DFT results

Compound	Space group	System	Method	Result
tetragonal FeCu4S4 (iron copper sulfide)	I-42m, #121	+1% strain applied along the [001] axis	HSE06	volume 17.3 Å³ per atom
hexagonal intermetallic LaPtSn	P-6m2, #187	(11-20) in-plane biaxial strain of -2.4%	HSEsol	calculated band gap 0.00 eV
trigonal GaPbO3 (gallium lead oxide)	P-31m, #162	constrained to the AlPbO3 lattice	evGW0@r2SCAN	calculated smallest direct gap 1.373 eV
half-Heusler TiPtGe	F-43m	+2% uniaxial strain along [001], other dimensions held	WC	calculated smallest direct gap 1.702 eV
trigonal Cd6S5Se	P3m1, #156	-	r2SCAN	hole mass (harmonic mean over directions) 0.438 m_e
tetragonal ordered BeSe0.25Te0.75	P-4m2, #115	-	M06	calculated band gap 3.51 eV
zinc blende MgTe	-	(001) in-plane biaxial strain of +2.4%	MACE-MPA-0+D3(BJ) (machine-learned potential)	energy relative to the unstrained cell 3.413 meV/atom; mean in-plane stress, positive in tension 0.665 GPa
tetragonal intermetallic Au2In	I4/mmm, #139	-	r2SCAN	formation energy -0.18 eV per atom